cubic CoCs3F6 [Fm-3m], (110) surface, slab thickness = 10.2 Å; DFT (r2SCAN) (remark: not the ground state; doubtful: the run may have ended in a false, metastable or unconverged electronic or spin state); VBM depth below vacuum: 4.92 eV
monoclinic Sn2S3Se [P2_1/m], sheet, 1-layer; r2SCAN+D3(BJ); VBM depth below vacuum: 6.55 eV
tetragonal GaTlTe2 [I4/mcm], (100) surface, slab thickness = 12.5 Å; DFT (LDA); VBM depth below vacuum: 5.57 eV
theta-Al2O3, (001) surface, slab thickness = 5.5 Å; DFT-PBE; VBM depth below vacuum: 6.56 eV
monoclinic Sn2Hf2Se3S5 [Cm], sheet, 2-layer slab; HSEsol (remark: doubtful); VBM depth below vacuum: 6.74 eV
H2Al2SO3, neutral S vacancy in a sheet, 32-atom cell; PBE+D3(BJ) (remark: doubtful); VBM depth below vacuum: 4.26 eV
corundum-type In2O3, (0001) surface, slab thickness = 9.8 Å; PBE+rVV10L; VBM depth below vacuum: 6.45 eV [observed: In2O3 (Ia-3): ionisation energy = 8.15 eV]
wurtzite CdS, (10-10) surface, slab thickness = 7.1 Å; PBE+D3(BJ); VBM depth below vacuum: 5.92 eV [observed: CdS (P63mc): ionisation energy = 7.21 eV]
orthorhombic Si2N2O [Cmc2_1], (110) surface, slab thickness = 14.2 Å; HSE06@PBE; VBM depth below vacuum: 7.67 eV
trigonal Ge2Sc2Se5 [P-3m1], sheet, 1-layer; hybrid DFT (HSE06); VBM depth below vacuum: 6.09 eV
Sn3S2Se4 [C2/m], sheet, 1 layer; PBE+rVV10L; VBM depth below vacuum: 5.99 eV
GaS, Sb substituting for S in a sheet, 1 in 18; hybrid DFT (HSE06) (remark: doubtful); VBM depth below vacuum: 6.32 eV
orthorhombic tridymite (SiO2) [C222_1], (110) surface, slab thickness = 13.2 Å; revPBE; VBM depth below vacuum: 6.00 eV [observed: SiO2 (amorphous): ionisation energy = 9.4 eV]
monoclinic AlGaO3, (100) surface, slab thickness = 17.9 Å; DFT-PBEsol; VBM depth below vacuum: 7.13 eV
In3P2Sb [Imm2], (010) surface, 12.9 Å film; DFT-PBEsol; VBM depth below vacuum: 4.62 eV
trigonal Al2NP [P3m1], (11-20) surface, slab thickness = 8.7 Å; hybrid DFT (HSE06); VBM depth below vacuum: 5.50 eV